| formula | case | functional | remark | result |
|---|---|---|---|---|
| polar orthorhombic (Pca21) HfO2 with Y on 6.25% of the cation sites and W on 3.12% of the cation sites | stress-free, one quasi-random Hf29Y2WO64 cell, single domain, axis 1 the long one and 3 along the polarization as counted from fluorite | r²SCAN+rVV10 | not checked against measurements | piezoelectric constant e33 -1.45 C/m²; piezoelectric constant e31 -1.73 C/m²; piezoelectric constant e32 -1.50 C/m²; piezoelectric constant e15 -0.23 C/m²; piezoelectric constant e24 0.65 C/m² |
| polar orthorhombic (Pca21) Hf0.5Zr0.5O2 with Al on 3.12% of the cation sites and H on 1.56% of the anion sites | stress-free, one quasi-random Zr16Hf15AlO63H cell, single domain, axis 1 the long one and 3 along the polarization as counted from fluorite | DFT (r2SCAN) | not checked against measurements | piezoelectric constant e33 -1.51 C/m²; piezoelectric constant e31 -1.90 C/m²; piezoelectric constant e32 -1.65 C/m²; piezoelectric constant e15 -0.32 C/m²; piezoelectric constant e24 0.68 C/m² |
| Al,V-codoped polar orthorhombic Hf0.5Zr0.5O2 (Pca2₁) with 9.38% Al and 9.38% V on the cation sites | σ = 0, Hf13Zr13Al3V3O64 SQS (one configuration), monodomain, direction 1 = longest axis, direction 3 = +P defined from the fluorite structure | DFT (PBEsol) | not checked against measurements; functionals disagree widely | piezoelectric constant e33 -0.40 C/m² |
| polar orthorhombic (Pca21) ZrO2 with Zn on 3.12% of the cation sites and compensating vacancies on 1.56% of the O sites | (001) film at +2% biaxial strain, one quasi-random Zr31ZnO63 cell, single domain, axis 1 the long one and 3 along the polarization as counted from fluorite | r²SCAN+rVV10 | not checked against measurements | piezoelectric constant e33 -2.05 C/m²; piezoelectric constant e31 -2.84 C/m²; piezoelectric constant e32 -2.15 C/m²; piezoelectric constant e15 -0.49 C/m²; piezoelectric constant e24 0.55 C/m² |
| polar orthorhombic (Pca21) Hf0.5Zr0.5O2 with Pr on 6.25% of the cation sites and compensating vacancies on 1.56% of the O sites | σ = 0, Hf15Zr15Pr2O63 SQS (one configuration), monodomain, direction 1 = longest axis, direction 3 = +P defined from the fluorite structure | DFT (LDA) | not checked against measurements | piezoelectric constant e33 -1.72 C/m²; piezoelectric constant e31 -1.13 C/m²; piezoelectric constant e32 -1.60 C/m²; piezoelectric constant e15 -0.16 C/m²; piezoelectric constant e24 0.71 C/m² |
| polar orthorhombic (Pca21) ZrO2 with Y on 6.25% of the cation sites and Mo on 3.12% of the cation sites | stress-free, one quasi-random Zr29Y2MoO64 cell, single domain, axis 1 the long one and 3 along the polarization as counted from fluorite | DFT (r2SCAN) | not checked against measurements | piezoelectric constant e33 -1.97 C/m²; piezoelectric constant e31 -2.91 C/m²; piezoelectric constant e32 -2.41 C/m²; piezoelectric constant e15 -0.40 C/m²; piezoelectric constant e24 0.70 C/m² |
| polar orthorhombic (Pca21) Hf0.5Zr0.5O2 with N on 3.12% of the anion sites and compensating vacancies on 1.56% of the O sites | (111) film at -2% biaxial strain, one quasi-random Hf16Zr16O61N2 cell, single domain, axis 1 the long one and 3 along the polarization as counted from fluorite | DFT (LDA) | not checked against measurements | piezoelectric constant e33 -1.67 C/m²; piezoelectric constant e31 -0.67 C/m²; piezoelectric constant e32 -1.49 C/m²; piezoelectric constant e15 -0.02 C/m²; piezoelectric constant e24 0.81 C/m² |
| wurtzite ZnS with Cd on 50% of the cation sites | stress-free, one quasi-random Zn24Cd24S48 cell, single domain | DFT (r2SCAN) | not checked against measurements | piezoelectric constant e33 0.33 C/m²; piezoelectric constant e31 -0.20 C/m²; piezoelectric constant e15 -0.16 C/m²; piezoelectric constant e31,f of a clamped film -0.33 C/m² |